Calculated properties

LaCu₂InO₄ (112̄0) surface (P3̄m1, no. 164), 7.2 Å film by HSE12s+SOC -> calculated smallest direct gap 2.078 eV
RbMo3Se3 (P63/m), (0001) surface, 8.9 Å film by GGA-PBEsol -> electron affinity 4.18 eV
Hf₃TaRu₄ (P4/mmm, no. 123), neutral vacancy on the Ta sublattice, 32-atom cell by GGA-PBEsol -> density of states within about 0.4 eV of the Fermi level 0.267 states/eV per atom
Co₂AlSi₂ (P3̄m1, no. 164), Ga-for-Si substitution, 1 in 18 by r²SCAN+rVV10 -> substitution energy 0.61 eV
Ga₇Te₁₀ (R32, no. 155), Cl-for-Te substitution (site 1 of 5), 1 in 20 by r²SCAN -> calculated widest gap near the Fermi level 1.025 eV, calculated gap between filled and empty levels 0.000 eV
LiLuSTe (P3m1), I substituting for Te, 1 in 9 by GGA-PBEsol (remark: doubtful: the moment doesn't fit the electron count, so bands are partly filled on this k-mesh) -> calculated widest gap near the Fermi level 1.597 eV, calculated gap between filled and empty levels 0.000 eV
MgZrPdAg (110) surface (F4̄3m, no. 216), 18.6 Å film by TM -> density of states within about 0.2 eV of the Fermi level 0.691 states/eV per atom
Hf3Ge2 (P4/mbm), Mn substituting for Ge, 1 in 12 by r²SCAN -> density of states within about 0.4 eV of the Fermi level 0.621 states/eV per atom, spin polarisation near the Fermi level 6.15 %, largest spin moment on one atom 3.359 μB
kotulskite (palladium monotelluride), Se-for-Te substitution, 1 in 16 by DFT-LDA -> density of states within about 0.4 eV of the Fermi level 0.518 states/eV per atom
Pu₃Ga (111) surface (Pm3̄m, no. 221), 7.7 Å film by r²SCAN (remark: not the ground state) -> work function 3.09 eV
perovskite lanthanum titanium trioxide (Pnma, no. 62), P-for-O substitution (4-fold site), 1 in 24 by r²SCAN -> substitution energy 5.32 eV
HfTa2Ge2 (P4/mbm), (101) surface, 12.5 Å film by r²SCAN+SOC -> density of states within about 0.2 eV of the Fermi level 0.413 states/eV per atom
Mg₂Pb₃S₄Se (112̄0) surface (R3̄m, no. 166), 6.0 Å film by HSEsol -> ionization potential 5.01 eV
AgCu₆ (110) surface (Immm, no. 71), 6.3 Å film by HSE -> calculated band gap 0.00 eV
NbNi (101) surface (P4/mmm, no. 123), 13.2 Å film by r²SCAN -> mean distance to the nearest neighbour 2.635 Å, distance between the film's outermost nuclei 10.93 Å, shortest distance between two atoms 2.610 Å
Nb₂GaN (101̄0) surface (P6₃/mmc, no. 194), 10.8 Å film by HSE (remark: doubtful: it includes the strain energy of another functional's geometry) -> surface energy 2.54 J/m²
ZrBrCl, Se-for-Cl substitution in a sheet, 12.5% Se by HISS (remark: doubtful) -> electron affinity 3.86 eV
ZrMn₃In₆ (Pm, no. 6) by PET-OMat-S (machine-learned potential) -> bulk modulus 58 GPa
Y₈IrZn₂ (110) surface (C2/m, no. 12), 9.6 Å film by vdW-DF -> density of states within about 0.2 eV of the Fermi level 1.252 states/eV per atom
CoPdNi2 (P4/mmm) by EAM (force field) -> elastic constant C44 83.54 GPa, Poisson's ratio (Hill average) 0.341, longitudinal speed of sound in a polycrystal 4.879 km/s, transverse speed of sound in a polycrystal 2.397 km/s, elastic Debye temperature 349.0 K
Fe6GaAl (P4/mmm), Ni substituting for Fe (next to 4 Al and 8 Fe), 4.17% Ni by rVV10 -> density of states within about 0.4 eV of the Fermi level 0.747 states/eV per atom, spin polarisation near the Fermi level -21.83 %, net spin moment of the cell 52.59 μB, largest spin moment on one atom 2.359 μB
half-Heusler TiIrAs (F4̄3m, no. 216) by MS1 -> volume 17.0 Å³ per atom
half-Heusler TiPtGe (F4̄3m, no. 216), Rh-for-Ti substitution, 1 in 8 by r²SCAN -> lattice constant a 5.952 Å, mean distance from the doped site to its 4 nearest neighbours 2.592 Å, change in volume per atom 0.239 %
Sc6GaZn (Amm2) by r²SCAN -> volume 21.1 Å³ per atom